DFT results

According to r²SCAN+U+rVV10, Rb2LiMoCl6 (P-6m2) has an energy of formation of -1.85 eV/atom.